{"formula": "amorphous gallium-zinc oxide (1:2 Ga:Zn)", "case": "Zn atom (with a share of the trapped electrons; neighbours O at 2.05, 2.07 and 2.12 Å; nearest metal Zn at 2.38 Å; 1.41 Å from the defect) at an O vacancy with one H 4.0 Å away (charge -1; as H on metal; the missing O was bonded to 1 Ga and 2 Zn; the metals nearest to the vacant site are Zn at 1.4 Å, Zn at 1.7 Å, Ga at 2.1 Å, Ga at 3.1 Å and Zn at 3.2 Å)", "xc": "r2SCAN", "remark": "such values missed their lab check; a learned potential made the glass; metals trap two of the electrons, and in HSE06 such forms are almost never as stable as charge +1", "⁶⁷Zn NQCC (C_Q) [MHz]": 14.4, "η_Q": 0.31}
{"formula": "amorphous indium-zinc oxide (1:5 In:Zn)", "case": "Zn atom (bonded to 3 O; to 4 O without the defect; 2.22 Å from the defect) at an O vacancy (charge +2; the missing O was bonded to 4 Zn; nearest metals Zn at 1.9 Å, Zn at 2.2 Å, Zn at 2.5 Å, Zn at 2.5 Å and Zn at 3.3 Å)", "xc": "LAK on r2SCAN geometries", "remark": "such values missed their lab check; a learned potential made the glass", "⁶⁷Zn NQCC (C_Q) [MHz]": 55.8}
{"formula": "amorphous In-Ga-Zn-O (In:Ga:Zn = 1:4:1)", "case": "Zn atom (bonded to 4 O; 3.10 Å from the defect) at interstitial H (charge -1; as H on metal; nearest metals In at 1.9 Å, Ga at 1.9 Å, Zn at 2.6 Å, Ga at 2.8 Å and Zn at 3.1 Å)", "xc": "r2SCAN", "remark": "such values missed their lab check; a learned potential made the glass; usually not the lowest form at this charge; includes a lasting rearrangement of the glass", "⁶⁷Zn NQCC (C_Q) [MHz]": 16.5, "η_Q": 0.47}
{"formula": "amorphous gallium-zinc oxide (2:1 Ga:Zn)", "case": "Zn atom (bonded to 4 O; 2.21 Å from the defect) at interstitial H (charge -1; as a hydroxyl; nearest metals Zn at 2.2 Å, Zn at 2.5 Å, Ga at 2.5 Å, Ga at 2.7 Å and Ga at 2.7 Å)", "xc": "HSE06 on r2SCAN geometries", "remark": "such values missed their lab check; a learned potential made the glass; the structure isn't a minimum in HSE06; metals trap two of the electrons; includes a lasting rearrangement of the glass", "⁶⁷Zn NQCC (C_Q) [MHz]": 25.6}
{"formula": "amorphous gallium-zinc oxide (5:1 Ga:Zn)", "case": "Zn atom (bonded to 4 O at 1.95 to 2.10 Å), quenched structure 7, no defects", "xc": "r2SCAN with semicore states", "remark": "such values missed their lab check; a learned potential made the glass; the sign means little, as η is near 1", "⁶⁷Zn NQCC (C_Q) [MHz]": -18.3}
{"formula": "amorphous In-Ga-Zn-O (In:Ga:Zn = 1:2:1)", "case": "Zn atom (bonded to 4 O; 3.27 Å from the defect) at interstitial H (charge -1; as a hydroxyl; nearest metals Ga at 2.3 Å, Ga at 2.3 Å, Zn at 2.8 Å, Zn at 3.0 Å and In at 3.0 Å)", "xc": "LAK on r2SCAN geometries", "remark": "such values missed their lab check; a learned potential made the glass; metals trap two of the electrons, and in HSE06 such forms are almost never as stable as charge +1; includes a lasting rearrangement of the glass", "⁶⁷Zn NQCC (C_Q) [MHz]": 18.1}
{"formula": "amorphous gallium-zinc oxide (1:5 Ga:Zn)", "case": "Zn atom (bonded to 5 O; to 4 O without the defect; 2.35 Å from the defect) at interstitial H (charge -1; as a hydroxyl; nearest metals Zn at 2.3 Å, Zn at 2.3 Å, Zn at 2.4 Å, Zn at 2.4 Å and Zn at 2.5 Å)", "xc": "HSE06 on r2SCAN geometries", "remark": "such values missed their lab check; a learned potential made the glass; it may ionize in a larger cell; metals trap two of the electrons, and in HSE06 such forms are almost never as stable as charge +1; includes a lasting rearrangement of the glass", "⁶⁷Zn NQCC (C_Q) [MHz]": 12.4}
{"formula": "amorphous In-Ga-Zn-O (In:Ga:Zn = 2:1:3)", "case": "Zn atom (bonded to 4 O; 2.95 Å from the defect) at an O vacancy holding two H (charge +2; as one H on metal and a hydroxyl; the missing O was bonded to 3 In and 1 Zn; nearest metals In at 2.1 Å, In at 2.1 Å, Zn at 2.5 Å, In at 2.6 Å and Zn at 3.2 Å)", "xc": "LAK on r2SCAN geometries", "remark": "such values missed their lab check; a learned potential made the glass", "⁶⁷Zn NQCC (C_Q) [MHz]": 39.9}
{"formula": "amorphous indium-zinc oxide (1:3 In:Zn)", "case": "Zn atom (bonded to 4 O; 3.41 Å from the defect) at an O vacancy holding two H (charge 0; as two H on metals; the missing O was bonded to 1 In and 3 Zn; nearest metals In at 2.0 Å, Zn at 2.1 Å, Zn at 2.1 Å, Zn at 2.3 Å and In at 3.3 Å)", "xc": "r2SCAN", "remark": "such values missed their lab check; a learned potential made the glass", "⁶⁷Zn NQCC (C_Q) [MHz]": 9.7, "η_Q": 0.82}
{"formula": "amorphous gallium-zinc oxide (1:1 Ga:Zn)", "case": "Zn atom (with a share of the trapped electrons; neighbours O at 1.99, 2.03 and 2.13 Å; nearest metal Zn at 2.63 Å; 1.54 Å from the defect) at an O vacancy (charge 0; the missing O was bonded to 1 Ga and 3 Zn; nearest metals Zn at 1.5 Å, Zn at 1.6 Å, Zn at 1.9 Å, Ga at 1.9 Å and Zn at 3.7 Å)", "xc": "LAK on r2SCAN geometries", "remark": "such values missed their lab check; a learned potential made the glass", "⁶⁷Zn NQCC (C_Q) [MHz]": 24.0, "η_Q": 0.56}
{"formula": "amorphous In-Ga-Zn-O (In:Ga:Zn = 1:3:6)", "case": "Zn atom (neighbours O at 1.89, 2.00 and 2.02 Å; H at 1.65 Å; nearest metal Zn at 2.90 Å; 1.65 Å from the defect) at an O vacancy holding one H (charge +1; as H on metal; the missing O was bonded to 1 In, 1 Ga and 2 Zn; nearest metals Zn at 1.9 Å, Zn at 2.0 Å, Ga at 2.4 Å, In at 2.4 Å and Zn at 2.9 Å)", "xc": "r2SCAN", "remark": "such values missed their lab check; a learned potential made the glass", "⁶⁷Zn NQCC (C_Q) [MHz]": 17.8, "η_Q": 0.76}
{"formula": "amorphous In-Ga-Zn-O (In:Ga:Zn = 5:1:3)", "case": "Zn atom (bonded to 5 O; 3.78 Å from the defect) at two interstitial H from a split H2 (charge 0; as one H on metal and a hydroxyl; the metals nearest to either H are Zn at 1.7 Å, Zn at 2.0 Å, In at 2.5 Å, In at 2.6 Å and In at 2.6 Å)", "xc": "r2SCAN", "remark": "such values missed their lab check; a learned potential made the glass", "⁶⁷Zn NQCC (C_Q) [MHz]": 10.2, "η_Q": 0.53}
{"formula": "amorphous indium-zinc oxide (1:2 In:Zn)", "case": "Zn atom (bonded to 4 O at 1.93 to 2.00 Å), quenched structure 3, no defects", "xc": "r2SCAN with semicore states", "remark": "such values missed their lab check; a learned potential made the glass", "⁶⁷Zn NQCC (C_Q) [MHz]": 17.3}
{"formula": "amorphous In-Ga-Zn-O (In:Ga:Zn = 1:1:4)", "case": "Zn atom (bonded to 5 O; to 4 O without the defect; 2.46 Å from the defect) at interstitial H (charge -1; as a hydroxyl; nearest metals Zn at 2.5 Å, Zn at 2.5 Å, In at 2.7 Å, Zn at 2.7 Å and Zn at 2.8 Å)", "xc": "r2SCAN", "remark": "such values missed their lab check; a learned potential made the glass; metals trap two of the electrons, and in HSE06 such forms are almost never as stable as charge +1; includes a lasting rearrangement of the glass", "⁶⁷Zn NQCC (C_Q) [MHz]": 5.4, "η_Q": 0.41}
{"formula": "amorphous In-Ga-Zn-O (In:Ga:Zn = 5:1:6)", "case": "Zn atom (bonded to 4 O; 3.60 Å from the defect) at interstitial H (charge -1; as H on metal; nearest metals Zn at 1.7 Å, In at 1.9 Å, Zn at 2.2 Å, Zn at 3.3 Å and In at 3.5 Å)", "xc": "HSE06 on r2SCAN geometries", "remark": "such values missed their lab check; a learned potential made the glass; usually not the lowest form at this charge", "⁶⁷Zn NQCC (C_Q) [MHz]": 26.5}
{"formula": "amorphous indium-zinc oxide (2:1 In:Zn)", "case": "Zn atom (bonded to 4 O at 1.93 to 2.02 Å), quenched structure 8, no defects", "xc": "LAK on r2SCAN geometries", "remark": "such values missed their lab check; a learned potential made the glass", "⁶⁷Zn NQCC (C_Q) [MHz]": 15.5}
{"formula": "amorphous phase of InGaZnO4 (270 K/ps quench)", "case": "Zn atom (bonded to 4 O; 3.52 Å from the defect) at an O vacancy with one H 4.6 Å away (charge +1; as H on metal; the missing O was bonded to 1 In and 3 Zn; the metals nearest to the vacant site are Zn at 1.9 Å, Zn at 2.3 Å, In at 2.6 Å, Zn at 2.9 Å and Ga at 3.2 Å)", "xc": "HSE06 on r2SCAN geometries", "remark": "such values missed their lab check; a learned potential made the glass; includes a lasting rearrangement of the glass", "⁶⁷Zn NQCC (C_Q) [MHz]": -9.4}